| Crystal | Space group | System | Functional | Average distance from Zr to the nearest atom [Å] | Average distance from Ti to the nearest atom [Å] |
|---|---|---|---|---|---|
| TiZrHfN | Cm, no. 8 | 1 + 1 superlattice | r2SCAN | 2.281 | 2.119 |